First-principles data

At the r²SCAN level, niobium titanium germanide (Nb₃Ti₄Ge₄) [#71] shows a theoretical band gap of 0.00 eV.

At the HSE06 level, chalcopyrite ZnSnSb₂ shows a theoretical band gap of 0.48 eV. In experiments on it, the band gap is 0.4 eV (chalcopyrite, 298 K).

According to HSE06, Ga₄NP₂As [#8] has a theoretical band gap of 0.46 eV.

According to TPSS, ordered Cs₀.₅K₀.₅AlPb [#99] (with the lattice vectors of CsKIn₂Pb₂) has a theoretical band gap of 0.00 eV.

According to HSE06, WTi₈ intermetallic [#139] (with the lattice vectors of WMo₈) has a theoretical band gap of 0.00 eV.

At the LDA level, FeAu intermetallic [#166] shows a theoretical band gap of 0.00 eV.

According to r²SCAN, NbZrW2C4 [Imma] (Imma order with 46% unlike pairs) has a theoretical band gap of 0.00 eV.

At the HSE06 level, MgScIr₄ intermetallic [#216] (uniaxial [111] strain of -1%) shows a theoretical band gap of 0.00 eV.

At the GGA-PBEsol level, BaSrYVO6 [I-4] (on the lattice of BaSrYTaO6) shows a theoretical band gap of 1.52 eV.

According to ωB97X, IAtCl₂ [#2] (P = 0.5 GPa) has a theoretical band gap of 5.41 eV.

According to v2-sregTM, HfPt₇ intermetallic [#139] has a theoretical band gap of 0.00 eV.

At the r²SCAN level, rubidium potassium sodium arsenide (RbKNaAs) [#186] (with the lattice vectors of RbKNaSb) shows a theoretical band gap of 0.31 eV.

At the MS2 level, BaZn2O3 [Immm] shows a theoretical band gap of 1.63 eV.

At the HSE06 level, CuIn4MnSe8 [R3m] shows a theoretical band gap of 0.00 eV.

According to HSE06, Rb4NiO4 [C2/m] has a theoretical band gap of 1.43 eV.

According to HSE06+D3(BJ), ordered BiSbSe₁.₅Te₁.₅ [#166] (R3̄m chemical order, 0% hetero-pairs) has a theoretical band gap of 0.55 eV.

According to r²SCAN, K2NiF4-type Ba₂ZrO₄ (uniaxial [001] strain of +2%) has a theoretical band gap of 3.70 eV.

At the GGA-PBEsol level, a free-standing 2D crystal of niobium tungsten telluride (NbWTe₄) (+2% in-plane uniaxial strain perpendicular to the shortest lattice vector) shows a theoretical band gap of 0.00 eV.

At the LDA level, gallium telluride (Ga₂Te₃) [#109] shows a theoretical band gap of 0.87 eV. In experiments on Ga2Te3 (sphalerite, F-43m), the band gap is 1.35 eV (298 K).

According to r2SCAN+rVV10, hafnium manganese antimonide (HfMnSb) [#129] has a theoretical band gap of 0.00 eV.

According to GGA-PBEsol, CsLiZnF6 [P-31c] (on the lattice of CsLiHgF6) has a theoretical band gap of 0.00 eV.

According to r2SCAN+D3(BJ), tin sulfide (SnS₂) [#14] has a theoretical band gap of 2.18 eV. As measured, SnS2 (P-3m1) has a band gap of 2.28 eV (single crystal, 300 K, indirect, XPS and IPES).

According to LDA, Ge₂H₆Zn [#14] has a theoretical band gap of 2.34 eV.

At the optB88-vdW level, GePb₈C₃ [#156] (+1% (0001) biaxial strain) shows a theoretical band gap of 0.00 eV.